First-principles data

With optB88-vdW//rev-vdW-DF2, we obtain for the reaction HF* → F* + H* on Si-terminated tetragonal MoSi2(112) precovered with 14.5 F per nm² (surface cell area 1.24 nm²) (remark: the same calculation in rev-vdW-DF2 missed its lab check on clean surfaces' barriers; the surface itself rearranges; an adsorbed state may be short-lived; the layer has a lower arrangement that the search missed; the layer rearranges into a higher form than its reference, and a lower one may exist; may include a further rebuilding of the surface) a transition-state energy relative to the adsorbed reactant of 0.99 eV. Calculations on the reaction CH3CH2CH* → CH3CH2C* + H* on Si-terminated NiSi2(111) with optB88-vdW//rev-vdW-DF2 (remark: the same calculation in rev-vdW-DF2 missed its lab check) yield a transition-state energy relative to the adsorbed reactant of 1.54 eV. Calculations on CH2NH* → CH2N* + H* on the Si/Ti-terminated C54-TiSi2(131) surface (lattice parameters a < b < c) with RPBE//rev-vdW-DF2 yield a transition-state energy relative to the adsorbed reactant of 1.48 eV and a TS energy vs. gas-phase reactant of 0.00 eV. Calculations on splitting of molecularly adsorbed H2 into 2 H adatoms on Al/Co-terminated CoAl(110) with RPBE//rev-vdW-DF2 (remark: it probably has a faster way to split; the saddle is mainly another motion than the bond's breaking) yield a transition-state energy relative to the adsorbed reactant of 0.15 eV and a TS energy vs. gas-phase reactant of 0.15 eV. Calculations on the loss of one ligand from Al(CH3CH(CH2)CH3)3* to form Al(CH3CH(CH2)CH3)2* and CH3CH(CH2)CH3* on aluminum/nickel-terminated NiAl(110) with RPBE//rev-vdW-DF2 (remark: the reactant is unbound in this method, so this means little) yield a transition-state energy relative to the adsorbed reactant of 0.24 eV. With rev-vdW-DF2, we obtain for the elementary step SiH* → H* + Si* on F/Ru(0001) (F precoverage 11.8 nm⁻²) (surface cell area 1.02 nm²) (remark: this method missed its lab check on clean surfaces' barriers; an adsorbed state may be short-lived; only an estimate, as no saddle converged) a transition-state energy relative to the adsorbed reactant of 0.70 eV. Calculations on N2* → 2 N* on NH-precovered Mo(110) (12.5 NH/nm²) (surface cell area 1.12 nm²) with rev-vdW-DF2 (remark: this method missed its lab check on clean surfaces' barriers; the layer rearranges into a higher form than its reference, and a lower one may exist) yield a transition-state energy relative to the adsorbed reactant of 1.10 eV, a reverse barrier referenced to the products adsorbed separately of 2.94 eV, a TS energy vs. gas-phase reactant of 0.51 eV and a ΔETS relative to the clean surface (gas-phase reference for both) of 1.50 eV. With optB88-vdW//rev-vdW-DF2, we obtain for *SiF2 → *SiF + *F on CoSi2(111) (Si-terminated) (remark: the same calculation in rev-vdW-DF2 missed its lab check) a transition-state energy relative to the adsorbed reactant of 1.04 eV and a TS energy vs. gas-phase reactant of -0.90 eV. Calculations on the loss of one H atom from adsorbed CH3N(CH)CH3 to the Co(0001) surface, leaving CH3N(C)CH3* and H* with RPBE//rev-vdW-DF2 (remark: the top lies below the separated reactants or products) yield a transition-state energy relative to the adsorbed reactant of -0.10 eV. Calculations on the reaction cyclo[CH2CH2CH2CHCHCH]* → chd* + H* on Al-terminated Al3Ti(110) (chd: 1,3-cyclohexadiene) with optB88-vdW//rev-vdW-DF2 (remark: the same calculation in rev-vdW-DF2 missed its lab check) yield a transition-state energy relative to the adsorbed reactant of 1.27 eV. Calculations on the reaction chain-C6* → CCCCC* + C* on Ni/Si-terminated NiSi(111) (chain-C6: a chain of bare carbon atoms) with optB88-vdW//rev-vdW-DF2 (remark: the same calculation in rev-vdW-DF2 missed its lab check; the surface itself rearranges) yield a transition-state energy relative to the adsorbed reactant of 1.76 eV. Calculations on the reaction Rh(C2H4)2* → Rh(C2H4)* + C2H4* on Si-terminated MnP-type RhSi(011) (axes b < a < c) with optB88-vdW//rev-vdW-DF2 (remark: the same calculation in rev-vdW-DF2 missed its lab check) yield a transition-state energy relative to the adsorbed reactant of 0.90 eV. Calculations on the reaction Ir(cyclo[CCHCHCHCH])* → Ir* + cyclo[CCHCHCHCH]* on Si-terminated IrSi(011) (axes b < a < c) with RPBE//rev-vdW-DF2 (remark: the saddle has no imaginary mode on a rigid slab) yield a transition-state energy relative to the adsorbed reactant of 1.66 eV. With optB88-vdW//rev-vdW-DF2, we obtain for the loss of one H atom from adsorbed BH3 to the Ni(111) surface, leaving BH2* and H* (remark: the same calculation in rev-vdW-DF2 missed its lab check) a transition-state energy relative to the adsorbed reactant of 0.26 eV and a TS energy vs. gas-phase reactant of -1.85 eV. With rev-vdW-DF2, we obtain for transfer of the cyclic CCHCHCHCH ligand from adsorbed Ir(cyclo[CCHCHCHCH])(CO)2 to the Ir(111) surface, giving Ir(CO)2* and cyclo[CCHCHCHCH]* (remark: this method missed its lab check) a transition-state energy relative to the adsorbed reactant of 0.84 eV. With r2SCAN+rVV10//rev-vdW-DF2, we obtain for the reaction Rh(hfac)(CO)2* → Rh(CO)2* + hfac* on Rh(211) (hfac: hexafluoroacetylacetonate) (remark: the same calculation in rev-vdW-DF2 missed its lab check; DFT didn't follow the whole path; the slab's lower magnetic state isn't used) a transition-state energy relative to the adsorbed reactant of 0.55 eV and a TS energy vs. gas-phase reactant of -4.12 eV. With r2SCAN+rVV10//rev-vdW-DF2, we obtain for the bond-breaking step that turns adsorbed CH3N into adsorbed CH2N plus hydrogen adatom on Al/Rh-terminated RhAl(110) (remark: the same calculation in rev-vdW-DF2 missed its lab check) a transition-state energy relative to the adsorbed reactant of 0.79 eV. Calculations on the dissociation step *CC(O)CHC(CF2)O → *CHC(CF2)O + *CCO on the (111) facet of Cu with optB88-vdW//rev-vdW-DF2 (remark: the same calculation in rev-vdW-DF2 missed its lab check; a lower path, on which other bonds change too, may exist) yield a transition-state energy relative to the adsorbed reactant of 0.81 eV. Calculations on the bond-breaking step that turns adsorbed AlCl3I into adsorbed AlCl2I plus chlorine adatom on Al/Sc-terminated Al3Sc(111) with optB88-vdW//rev-vdW-DF2 (remark: the same calculation in rev-vdW-DF2 missed its lab check) yield a transition-state energy relative to the adsorbed reactant of 0.23 eV. With r2SCAN+rVV10//rev-vdW-DF2, we obtain for the reaction Pt(CH3)(cod)* → Pt(CH3)* + cod* on Si-terminated PtSi(011) (axes b < a < c) (cod: 1,5-cyclooctadiene) (remark: the same calculation in rev-vdW-DF2 missed its lab check; a much lower path may exist; DFT didn't follow the whole path) a transition-state energy relative to the adsorbed reactant of 1.60 eV. With r2SCAN+rVV10//rev-vdW-DF2, we obtain for the surface reaction AlH_ad → Al_ad + H_ad on the Al termination of Al3Ta(110) (remark: the same calculation in rev-vdW-DF2 missed its lab check) a transition-state energy relative to the adsorbed reactant of 0.06 eV. Calculations on the reaction Ta(CH3)3Cl2* → Ta(CH3)3Cl* + Cl* on N-terminated ε-TaN(10-11) with optB88-vdW//rev-vdW-DF2 (remark: the same calculation in rev-vdW-DF2 missed its lab check; it probably has a faster way to split) yield a transition-state energy relative to the adsorbed reactant of 0.21 eV and a TS energy vs. gas-phase reactant of -3.30 eV. With rev-vdW-DF2, we obtain for the reaction TaH3* → TaH2* + H* on Si-terminated TaSi2(10-12) (remark: this method missed its lab check; the surface itself rearranges) a transition-state energy relative to the adsorbed reactant of 0.39 eV. With optB88-vdW//rev-vdW-DF2, we obtain for the reaction cyclo[C(CH3)(SiH3)CHCHCHCH]* → (MeCp)* + SiH3* on Sc/Si-terminated ScSi(010) (axes c < a < b) (remark: the same calculation in rev-vdW-DF2 missed its lab check; the program warned about an electronic state; it probably has a faster way to split) a transition-state energy relative to the adsorbed reactant of 0.45 eV and a TS energy vs. gas-phase reactant of -1.73 eV.